DFT results

Within r²SCAN, a Zn atom (bonded to 5 O; to 6 O without the defect; 2.51 Å from the defect) at an O vacancy (charge 0; the missing O was bonded to 1 In and 3 Zn; nearest metals In at 1.7 Å, Zn at 2.0 Å, Zn at 2.3 Å, Zn at 2.5 Å and Zn at 3.4 Å) in amorphous multicomponent oxide with In, Ga and Zn cations in a mole ratio of 3:1:2 (remark: not checked against measurements; a learned potential made the glass; it may ionize in a larger cell; with the core hole its sign may differ) is found to have an initial-state Zn 1s binding-energy shift (relative to its element's mean in the defect-free film) of 0.02 eV and an initial-state Zn 1s binding-energy shift (relative to the same atom without the defect) of 0.36 eV.
CCC* → C2* + C* on Si-terminated tetragonal WSi2(112) was studied in rev-vdW-DF2 (remark: this method missed its lab check; the surface itself rearranges), where its activation barrier from the adsorbed reactant equals 1.93 eV.